We ran DLPNO-CCSD(T)/CBS//B3LYP-D4 plus ωB97M-V/SMD solvation on the breaking of the Si-O bond in a cluster model of SiO2, SiF3-OSi(OH)3, on reaction with OH⁻ in the aqueous phase (no additional explicit waters, 1 M etchant, associative pathway) (remark: this method missed its lab check; with so few waters the separated reactants lie too high, so the etchant seems too reactive) and found that its G(reactant complex) − G(separated reactants) at 25 °C is -63.4 kJ mol⁻¹, its G(TS1) − G(separated reactants) for Si–O bond formation with H transfer at 25 °C is -54.2 kJ mol⁻¹, its ΔG(separated reactants → intermediate adduct) at 25 °C is -128.5 kJ mol⁻¹, its ΔG_TS2 (Si-O breaking + H transfer, T = 25 °C, relative to the free reactants) is -43.6 kJ mol⁻¹ and its Gibbs free energy change from the separated reactants to the product complex at 25 °C is -90.6 kJ mol⁻¹.